DFT results

Calculations on Sc(OH)2Br (space group P21/m) with r2SCAN+rVV10 yield a mass per unit volume of 3.90 g cm⁻³, a signed distance to the hull of all other phases (positive above) of 23 meV per atom and an atomisation energy per atom of 4.75 eV per atom.
Calculations on potassium manganese rhodium sulfide (KMnRhS3) (space group R-3m, no. 166) with r2SCAN meta-GGA yield a computed minimum direct band gap of 1.28 eV.
Calculations on the Gd-Ni-Os-Ga compound Gd4Ni3Os3Ga2 (space group C2/m, no. 12) with r2SCAN meta-GGA yield a maximum on-site magnetic moment of 7.15 Bohr magnetons, a saturation magnetisation μ_0M_s of 1.64 T, a spin polarization ratio at the Fermi energy (absolute value) of 10 % and an energetic preference for ferromagnetism over the lowest-lying alternative ordering of 10 meV per magnetic atom.
Calculations on the Li-Ga compound Li5Ga4 (space group P-3m1, no. 164) with r2SCAN meta-GGA yield an average volume per atom of 14.8 Å³/atom.
With r2SCAN meta-GGA, we obtain for scandium iron silicide (Sc2FeSi2) (space group Immm, no. 71) an average volume per atom of 16.3 Å³/atom.
With r2SCAN meta-GGA, we obtain for the Zr-Ti-Ni compound ZrTiNi6 (space group P63/mmc, no. 194) a magnetic moment of 0.00 Bohr magnetons per atom.
Calculations on BeAlB (space group F-43m) with r2SCAN+rVV10 yield a ΔH_f of -0.09 eV per atom.
Calculations on rubidium manganese copper antimonide (RbMn2CuSb2) (space group P4/nmm, no. 129) with r2SCAN meta-GGA yield an average volume per atom of 25.7 Å³/atom.
Calculations on L12-ordered CoPd3 with GGA-PBE yield a ΔH_f of 0.05 eV per atom.
With r2SCAN+U, we obtain for thallium barium uranium oxide (TlBa2UO6) (space group Fm-3m, no. 225) (NSP calculation) a ΔH_f of -2.71 eV per atom.
Calculations on zirconium manganese cobalt phosphide (ZrMn2Co2P2) (space group Pnnm, no. 58) with r2SCAN meta-GGA yield a ΔH_f of -0.72 eV per atom.
Calculations on nickel manganese technetium oxide (NiMnTc2O6) (space group R3, no. 146) with r2SCAN meta-GGA yield a computed E_gap of 1.15 eV.
With r2SCAN meta-GGA, we obtain for potassium molybdenum oxide (K2MoO4) (space group I41/a, no. 88) a ΔH_f of -2.15 eV per atom. Experiment gives K2MoO4 (C2/m) a formation enthalpy of -1498.7 kJ/mol, or -2.219 eV/atom (298 K).
Calculations on aluminum tantalum oxide (AlTaO4) (space group I41/a, no. 88) with r2SCAN meta-GGA yield an elastic shear modulus of 83 GPa and a Young's modulus of elasticity of 225 GPa.
Calculations on yttrium thorium oxide (Y2Th5O13) (space group P1, no. 1) with r2SCAN meta-GGA yield a mass per unit volume of 8.57 g cm⁻³, a signed distance to the hull of all other phases (positive above) of 57 meV per atom and an atomisation energy per atom of 7.80 eV per atom.
Calculations on UNbO4(OH)2 (space group P21) with r2SCAN+rVV10 (remark: the magnetic order is undecided) yield a magnetic moment of 0.00 Bohr magnetons per atom.